Calculated properties

hcp Fe, Si<sub>Fe</sub> center, 1 in every 36 substituted by GGA-PBEsol (remark: doubtful) → lattice constant a 2.432 Å, lattice constant c 3.872 Å, mean distance from the doped site to its 12 nearest neighbours 2.442 Å, change in volume per atom 1.094 %
rhombohedral Be<sub>17</sub>Hf<sub>2</sub> (R-3m), neutral Vac<sub>Hf</sub> center, 38-atom simulation cell by HSE06 hybrid DFT → density of states within about 0.4 eV of the Fermi level 0.144 states/eV per atom
orthorhombic ordered Al<sub>0.6</sub>Ga<sub>0.4</sub>P (Imm2) by MACE-MPA-0 (machine-learned potential) → elastic Debye temperature 457.3 K
tetragonal ReGa<sub>3</sub> (P4<sub>2</sub>/mnm) by GGA-PBEsol → formation energy -0.1 eV per atom